We ran ωB97M-V/SMD//B3LYP-D4 on the earliest intermediate in the solution-phase (aqueous) Si-Si bond cleavage of SiH(SiH3)2-SiH3 (silicon cluster model) by F⁻ (2 further explicit waters, etchant at 1 mol/L, associative path; at this point: adduct) and found that its Wiberg bond index of the Si–Si bond to the leaving group is 0.97, its central Si atomic charge (IAO) is 0.36 e, its IAO atomic charge on the departing Si atom is 0.34 e and its Wiberg bond index (WBI) for the new Si-F bond is 0.27.